HSE12s predicts that delafossite PdCoO2 (R-3m, #166) (shear strain of +4.5% between the [1-100] and [0001] directions) has a mean density of states in a window of roughly ±0.2 eV centred on EF of 0.071 states/eV per atom, an E(ε) − E(0) of 4.580 meV per atom and a shear stress τ of 3.252 GPa.

PET-OMAD-S (machine-learned potential) gives Mg3Zn5S6Te2 (P3m1, #156) a volume of 22.6 Å³ per atom.

PET-OMat-S+D3(BJ) (machine-learned potential) gives YAgSe2 (P-421m, #113) a volume of 23.5 Å³ per atom.

GGA-PBEsol predicts that NaAg2TlSe2 (P-3m1, #164) (remark: without LO-TO splitting) has a highest-frequency Γ mode without LO–TO splitting of 165 1/cm.